DFT results

low-density non-crystalline InGaZnO4 (mass density 5.24 g/cm³), O atom (bonded to 1 In, 1 Ga and 1 Zn; 3.49 Å from the defect) at an O vacancy holding one H (charge +1; as H on metal; the missing O was bonded to 1 In and 2 Zn; nearest metals Zn at 1.8 Å, In at 2.2 Å, Zn at 2.9 Å, Ga at 3.1 Å and Ga at 3.2 Å) | LAK on r2SCAN geometries (remark: such values missed their lab check; a learned potential made the glass) | quadrupole coupling C_Q of ¹⁷O: 4.36 MHz